Calculated properties

Formula  System  Theory  Remark  Result
interstitial N at the coincidence interface of Al3Sc(111) with two sheets of graphene  one solute atom per 0.87 nm², matched at 3:16 surface cells, rotated by 30°, graphene strained by 1.8% and 1.8%  rev-vdW-DF2  the same calculation in r2SCAN missed its lab check; an idealized interface, with no sites tried inside the graphene  per-solute change in Griffith work of fracture with the solute retained on the graphene surface (Rice-Wang theory, negative if embrittling) 5.52 eV
the gas-phase dissociative ionization e⁻ + MgBr(OH) → MgBr + OH⁺ + 2 e⁻  -  PBE0-D3(BJ)//ωB97X-D3(BJ)  not checked against measurements  thermochemical reaction threshold ΔE(0 K) 17.31 eV